Computed values

With transition-state theory on r2SCAN+rVV10, we obtain for the reaction O-H* + MoO2Cl2 → O-MoO2Cl* + HCl at a full inhibitor layer of (dimethylamino)trimethylsilane (bound by SiMe3(NMe2) + H* → SiC3H9* + C2H7N; 2.5 per nm²), less one molecule per cell, on α-cristobalite SiO₂(101) surface with a single-silanol density of 4.9 nm⁻² (at a gas pressure of 10 Pa, in a 1.63 nm² simulation cell) (remark: not checked against measurements; with estimated vibrations) a log10 of the net rate per site in s⁻¹ at 250 °C, ignoring competing reactions of -1.4, a log10 of the net rate per site in s⁻¹ at 400 °C, ignoring competing reactions of -1.3 and a log10 of the net rate per site in s⁻¹ at 550 °C, ignoring competing reactions of -1.2.